DFT results

Compound	Symmetry	Case	Theory	Remark	Result
orthorhombic Al$_{3}$PAs$_{2}$	Imm2	-	LDA	without LO-TO splitting	maximum zone-center phonon frequency (no LO-TO splitting) 422 cm-1
trigonal ordered MoS$_{0.5}$Se$_{1.5}$	P3m1	biaxial ε$_{∥}$ = +1.5%, (0001) plane	GW (G0W0@PBE)	-	computed minimum direct energy gap 1.503 eV